DFT results

* ordered MoS<sub>0.5</sub>Se<sub>1.5</sub>, Te dopant on a Se site (site 2 of 3) in a sheet, 1 in 18: HISS+SOC (remark: doubtful) E<sub>vac</sub> − E<sub>CBM</sub> 4.17 eV
* LiBaP (P6<sub>3</sub>/mmc, no. 194), (11-20) facet, 6.7 Å film: HSE E<sub>vac</sub> − E<sub>CBM</sub> 2.46 eV
* HCdOF (Pmn21), (100) surface, 12.1 Å film: DFT-LDA E<sub>vac</sub> − E<sub>CBM</sub> 4.75 eV
* CrSCl (Pmmn), sheet, 1 layer: r²SCAN E<sub>vac</sub> − E<sub>CBM</sub> 5.79 eV
* palladium selenite (PdSeO<sub>3</sub>), nanosheet: GGA-PBEsol E<sub>vac</sub> − E<sub>CBM</sub> 4.30 eV
* CsTlCu<sub>2</sub>Cl<sub>4</sub> (I222, no. 23), (010) facet, 11.9 Å film: vdW-DF2 E<sub>vac</sub> − E<sub>CBM</sub> 3.23 eV
* RhClI<sub>2</sub>, Te dopant on an I site in a sheet, 1 in 16: N12 (remark: doubtful) E<sub>vac</sub> − E<sub>CBM</sub> 4.96 eV
* tetragonal magnesium fluoride, (101) facet, 12.8 Å film: HSE E<sub>vac</sub> − E<sub>CBM</sub> 1.68 eV
* chalcopyrite Ga<sub>0.5</sub>Al<sub>0.5</sub>As, (110) facet, 18.0 Å film: GGA-PBEsol E<sub>vac</sub> − E<sub>CBM</sub> 4.31 eV
* Rb2MgCl2I2 (I4/mmm), (100) surface, 10.2 Å film: mBEEF E<sub>vac</sub> − E<sub>CBM</sub> 1.86 eV
* Ba<sub>2</sub>ThCu<sub>2</sub>Se<sub>5</sub> (C2/m, no. 12), (010) facet, 8.4 Å film: r²SCAN E<sub>vac</sub> − E<sub>CBM</sub> 2.94 eV
* AlB<sub>2</sub>N<sub>3</sub> (P6<sub>3</sub>/mcm, no. 193), nanosheet, 1 layer: N12 E<sub>vac</sub> − E<sub>CBM</sub> 1.50 eV